r2SCAN predicts that FeCo3 in Fm-3m has a G-modulus of 103 GPa and a Young's modulus of 264 GPa.